Simulation summary

ordered Sr0.5Ca0.5Y2O4 (F-43m) by DFT-LDA → energy of mixing from SrY2O4 and CaY2O4 in the Fd-3m structure 2.358 meV/atom